YCuO$_{2}$(10$\bar{1}$0) deposited on SrSiO$_{3}$(11$\bar{1}$) by r2SCAN+rVV10 with HSE06 band edges → ΔE$_{v}$ (film relative to the substrate) 2.75 eV, ΔE$_{c}$ (film relative to the substrate) 0.217 eV